compound, symmetry, case, method, remark, result
Sc4GaN5, Immm, -, r2SCAN, -, aggregate shear-wave velocity VS 5.519 km/s; elastic Debye temperature θD 817.0 K
K2CoNiF6 (potassium cobalt nickel fluoride), #123, -0.5% biaxial strain in the (001) plane, PBEsol, "doubtful: the run may have ended in a false, metastable or unconverged electronic or spin state", lattice constant a 3.974 Å; cell parameter along the c axis 8.112 Å; density ρ 4.017 g/cm^3; average nearest-neighbor distance 2.156 Å; minimum first-shell coordination distance d_min of Co 1.987 Å; maximum first-shell Co–neighbour separation r_max 2.041 Å